First-principles data

We ran optB88-vdW//r2SCAN+rVV10 on the reaction Hf(OtBu)4 → C16H35HfO4* + H* (by C-H scission; Hf(OtBu)4 = tetrakis(tert-butoxo)hafnium) at a full inhibitor layer of butanethiol (bound by BuSH → C4H9S* + ½ H2; 6.1 per nm²), less one molecule per cell, on bare Cu(111) slab (1.48 nm² cell) (remark: not checked against measurements; a surface atom is drawn up, over an unknown barrier; an unconfirmed saddle) and found that its transition-state level, with the zero of energy at the separated reactants is 1.24 eV, its reaction barrier from the adsorbed state is 2.47 eV and its inhibitor-induced shift in transition-state energy (inhibited minus uninhibited surface, each at its best site) is 1.09 eV.

We ran a collision-limit estimate on ωB97M-V//PBE0-D3(BJ) on the gas-phase reaction MoO2(iPr-amd)2 → MoO2(iPr-amd) + iPr-amd (iPr-amd: N,N'-diisopropylacetamidinato) (remark: not checked against measurements) and found that its upper-bound log10 k(p→∞) at 200 °C, with k in s⁻¹ is -7.8, its upper-bound log10 k(p→∞) at 300 °C, with k in s⁻¹ is -2.5 and its upper-bound log10 k(p→∞) at 400 °C, with k in s⁻¹ is 1.2.

We ran LAK on r2SCAN geometries on an O atom (bonded to 2 Ga and 2 Zn; 2.84 Å from the defect) at an O vacancy (charge 0; the missing O was bonded to 1 In, 1 Ga and 1 Zn; nearest metals In at 1.7 Å, Ga at 1.7 Å, Zn at 2.4 Å, Ga at 3.0 Å and Zn at 3.7 Å) in a-InGaZnO<sub>4</sub> at a low density of 4.75 g/cm³ (remark: such values missed their lab check; a learned potential made the glass) and found that its C_Q(¹⁷O) is 2.80 MHz.

When substitutional Ta at the Mo site 1.5 Å below the Si-terminated Mo<sub>3</sub>Si(110) surface is calculated with rev-vdW-DF2 (remark: this method missed its lab check on pure metals), the substitution energy of Ta for Mo relative to bulk Ta and bulk Mo is -0.20 eV and the segregation energy relative to the equivalent site 4.1 Å below the surface (negative if this site is favored) is -0.04 eV.

When gaseous SF3Cl (name: chlorotrifluorosulfur) is calculated with B2GP-PLYP-D3(BJ)//ωB97X-D3(BJ), the adiabatic electron affinity is 2.38 eV.

When O_i in a-Ga-Zn-O (Ga:Zn = 2:1) (at a site where it rests at charge 0 as a peroxide ion, with O bonded to Ga at 1.85 Å, Ga at 1.97 Å, and O bonded to Zn at 2.03 Å, Ga at 2.13 Å) is calculated with HSE06 hybrid DFT (remark: a learned potential made the glass; not checked against measurements, and a related check on crystals missed; a single hole may be bound too weakly; one site in one model), the (0/−) level's depth below the conduction band minimum is 0.56 eV, the (−/2−) level's depth below the conduction band minimum is 2.38 eV, the (0/−) level relative to the valence band maximum is 2.27 eV and the (−/2−) level relative to the valence band maximum is 0.45 eV.

When stepped Ru(10-15) with one Ru atom at a depth of 0.8 Å replaced by Pt is calculated with RPBE on rescaled rev-vdW-DF2 geometries (remark: the same calculation in rev-vdW-DF2 missed its lab check on pure metals), the substitution energy of Pt for Ru relative to bulk Pt and bulk Ru is -0.52 eV and the segregation energy relative to the equivalent site 3.9 Å below the surface (negative if this site is favored) is -0.51 eV.

We ran DD-PBE0 on HSE06 geometries on interstitial O in m-hafnium dioxide (charge +1, spin 1/2, about C1 symmetry, nucleus: Hf with 8 O at 2.08 to 2.28 Å, 2.17 Å from the atom with the most spin) and found that its Voronoi spin population of the atom is -0.012 electrons.

We ran LAK on r2SCAN geometries on heavily doped InGaZnO<sub>4</sub> (R3m) in which 3.1×10²¹ hafnium atoms per cm³ replace 25% of the gallium atoms (crystal with Ga and Zn in separate layers, periodic array of neutral dopants, at the undoped r2SCAN lattice, no spin-orbit coupling) (remark: not checked against measurements) and found that its calculated host E<sub>g</sub> without dopants is 1.981 eV.

We ran r2SCAN meta-GGA on an O atom (bonded to 1 In and 2 Ga at 1.82 to 2.23 Å) in non-crystalline In–Ga–Zn oxide with [In]:[Ga]:[Zn] = 2:2:1 (defect-free, quenched sample 3) (remark: such values missed their lab check; a learned potential made the glass) and found that its C_Q(¹⁷O) is 5.00 MHz and its EFG tensor asymmetry is 0.74.

When an ordered alloy formed by replacing 1 out of every 16 Si atoms with Zn in Si (silicon) (Fd-3m) (neutral Si15Zn cell of symmetry F-43m, in tension along [111], other stresses relaxed) is calculated with r2SCAN meta-GGA, the strain perpendicular to both the pulling direction and [1-10] at 15% axial extension is -2.6 %, the strain perpendicular to both the pulling direction and [1-10] at 17.5% axial extension is -2.7 %, the strain perpendicular to both the pulling direction and [1-10] at 20% axial extension is -2.9 % and the strain perpendicular to both the pulling direction and [1-10] at 22.5% axial extension is -3.0 %.

When the reaction ZrCp2* + H* → Zr(Cp)* + CpH* on Si-terminated ZrSi2(021) (axes c < a < b) is calculated with harmonic transition-state theory on RPBE//rev-vdW-DF2 (remark: the path may rise further; only an estimate, as no saddle converged), the log10(k<sub>f</sub>/s⁻¹) at 200 °C, per site at unit coverages is -5.2, the log10(k<sub>f</sub>/s⁻¹) at 300 °C, per site at unit coverages is -1.8, the log10(k<sub>f</sub>/s⁻¹) at 400 °C, per site at unit coverages is 0.6 and the log10 k<sub>b</sub> (s⁻¹ per site, unit coverages) at 300 °C is -1.4.

We ran r2SCAN on HSE06 geometries on the complex formed by a F-for-O substitution and a vacant Al site in α-aluminium oxide (charge -1, spin 1/2, about C1 symmetry, nucleus: Al with 6 O at 1.82 to 2.01 Å, 1.87 Å from the atom with the most spin) and found that its ²⁷Al quadrupolar coupling constant is -2.02 MHz and its Voronoi spin population of the atom is -0.005 electrons.

When the Σ9 (221)[1-10] symmetric tilt grain boundary in rock-salt TaC is calculated with r2SCAN + Landauer transport (remark: this method missed its lab check on pure metals' clean boundaries; may not be converged), the RA product is 1.35 fΩ m², the electron reflection coefficient R (mean) is 60.2 % and the area-normalized Landauer conductance is 0.4455 ×10¹⁵ S/m².

When wurtzite-structure AlN containing 16.7 at.% calcium and 16.7 at.% silicon relative to total cations ((0001) film at +2% biaxial strain, one quasi-random Al32Ca8Si8N48 cell) is calculated with r2SCAN+rVV10 (remark: not checked against measurements), the unit-cell parameter a is 3.244 Å and the lattice parameter c is 5.006 Å.

We ran transition-state theory on r2SCAN+rVV10 on the reaction Mo(CO)6 → Mo(CO)5* + CO* at a full inhibitor layer of aniline (bound by aniline → C6H6N* + ½ H2; 2.6 per nm²) on bare Mo(110) slab (1.54 nm² cell, gas at 10 Pa) (remark: not checked against measurements; with estimated vibrations) and found that its log10 of net reaction events per site per second at 150 °C, disregarding competing reactions is -12.5, its log10 of net reaction events per site per second at 250 °C, disregarding competing reactions is -10.8 and its log10 of net reaction events per site per second at 350 °C, disregarding competing reactions is -9.6.